Computed values

compound	symmetry	case	functional	remark	nearest-neighbour distance dNN of C (neighbour: O), charge +6 [Å]	magnitude of the C displacement from its lattice site for defect charge +6 [Å]
cubic SrTiO3	Pm-3m	C on O's site	DD-RSH-CAM	this charge state isn't settled	1.26	2.59